Simulation summary

α-quartz silicon dioxide (P3221, trigonal), magnesium–vacancy complex (MgSi–VO), charge -2, atom: Si with 3 O at 1.68 to 1.70 Å, 1.4 Å from the defect by r²SCAN (remark: the vacancy's electrons may be shared out unevenly) → ground-state Bader charge of Si 1.74 e, Si Bader charge variation ΔQ with respect to the perfect lattice -1.49 e